Computed values

gaseous SiH3(OMe), name: methoxysilane | ωB97X-D3(BJ) | shortest Si-H distance (center to ligand): 1.478 Å | longest Si-H distance (center to ligand): 1.488 Å | Si-O distance: 1.645 Å | smallest H-Si-H angle: 108 degrees | largest H-Si-H angle: 110 degrees | smallest H-Si-O angle: 107 degrees
gaseous SiH3(dmae)⁺, doublet, rearranged, cation of: (2-dimethylaminoethoxy)silane | ωB97X-D3(BJ) | shortest Si-H distance: 1.484 Å | Si-O distance: 1.686 Å | Si-N distance: 4.305 Å
gaseous SiH4⁺, doublet, rearranged, cation of: silane | ωB97X-D3(BJ) | shortest Si-H distance: 1.476 Å
gaseous SiH3(iPr-amd)⁻, doublet, anion of: (N,N'-diisopropylacetamidinato)silane | ωB97X-D3(BJ) (remark: the ion is at best metastable) | shortest Si-H distance (center to ligand): 1.521 Å | longest Si-H distance (center to ligand): 1.559 Å | shortest Si-N distance (center to ligand): 1.809 Å | longest Si-N distance (center to ligand): 1.932 Å | smallest H-Si-H angle: 94 degrees | largest H-Si-H angle: 109 degrees
gaseous SiH3(OAc)⁻, doublet, anion of: (acetato)silane | ωB97X-D3(BJ) (remark: the ion is at best metastable) | shortest Si-H distance (center to ligand): 1.505 Å | longest Si-H distance (center to ligand): 1.539 Å | shortest Si-O distance (center to ligand): 1.740 Å | longest Si-O distance (center to ligand): 1.902 Å | smallest H-Si-H angle: 96 degrees | largest H-Si-H angle: 110 degrees
gaseous SiH3(NEtMe) | PBE0-D3(BJ) | shortest Si-H distance (centre to ligand): 1.486 Å | longest Si-H distance (centre to ligand): 1.496 Å | Si-N distance (centre to ligand): 1.716 Å | intrinsic atomic orbital charge on the central Si: 0.78 e | Bader charge on the central Si: 2.82 e
gaseous SiH2(OEt), name: ethoxodihydridosilicon | ωB97X-D3(BJ) | shortest Si-H distance (center to ligand): 1.487 Å | longest Si-H distance (center to ligand): 1.497 Å | Si-O distance: 1.647 Å | H-Si-H angle: 111 degrees | smallest H-Si-O angle: 106 degrees | largest H-Si-O angle: 110 degrees
gaseous SiH3(OiPr)⁺, doublet, cation of: isopropoxysilane | ωB97X-D3(BJ) | shortest Si-H distance (center to ligand): 1.468 Å | longest Si-H distance (center to ligand): 1.479 Å | Si-O distance: 1.759 Å | smallest H-Si-H angle: 113 degrees | largest H-Si-H angle: 116 degrees | smallest H-Si-O angle: 103 degrees